| crystal | symmetry | system | functional | work function [eV] |
|---|---|---|---|---|
| (061) orthorhombic NdCoSi2 surface | #63 | no spin | DFT (r2SCAN) | 3.79 |